Calculated properties

1. triclinic Au$_2$Al$_2$SeS$_3$ (P1, no. 1): GGA-PBEsol cell volume per atom 19 A^3/atom